compound, symmetry, theory, result, lab value
sodium uranyl tricarbonate, No. 165, r2SCAN shifted to the HSE06 gap, zero-frequency electronic refractive index 1.65; ε_∞ 2.74; real refractive index (589 nm) 1.68; static electronic birefringence 0.084; birefringence Δn at 589 nm 0.101; Abbe number 33, "Na4UO2(CO3)3 (phase not stated): refractive index = 1.531 (at 589 nm, least principal value)"
BaLuCuS3, Cmcm, r2SCAN shifted to the HSE06 gap, zero-frequency electronic refractive index 2.43; ε_∞ 5.89; real refractive index (589 nm) 2.56; static electronic birefringence 0.068; birefringence Δn at 589 nm 0.076; photon energy at which the direct absorption coefficient reaches 1 μm⁻¹ 2.77 eV, -
Na3Ni3AsO8, No. 2, r2SCAN+U shifted to the HSE06 gap, zero-frequency electronic refractive index 2.21; ε_∞ 4.86; real refractive index (589 nm) 2.73; static electronic birefringence 0.498; birefringence Δn at 589 nm 1.425; photon energy at which the direct absorption coefficient reaches 1 μm⁻¹ 1.76 eV, -
C10H11NO4, No. 2, r2SCAN+rVV10 shifted to the HSE06 gap, zero-frequency electronic refractive index 1.76; ε_∞ 3.09; real refractive index (589 nm) 1.82; static electronic birefringence 0.384; birefringence Δn at 589 nm 0.464; Abbe number 16, -